Within PW91, a 2D slab of Mg$_{2}$Sb$_{2}$Se$_{3}$S$_{3}$ (remark: doubtful: it includes the strain energy of another functional's geometry) is found to have a ΔE$_{mix}$ vs. isostructural 2D MgSbSe$_{3}$ and 2D MgSbS$_{3}$ of 0.731 meV per atom.